DFT results

Y₂Al₃ in Fdd2, #43 was studied in r2SCAN, where its magnetization M equals 0.04 Bohr magnetons per atom. NiZr₂Te₄ in Cm, #8 was studied in r2SCAN+rVV10, where its magnetization M equals 0.00 Bohr magnetons per atom.